1. V<sub>2</sub>ZnN in No. 166: HSE12s density of states N(E) averaged over approximately E<sub>F</sub> ± 0.2 eV 0.441 states/eV per atom, mean Fermi speed 4.196 10⁵ m/s
2. ScLiO<sub>2</sub> in No. 194: optB88-vdW directionally averaged hole effective mass (harmonic mean) 1.148 m_e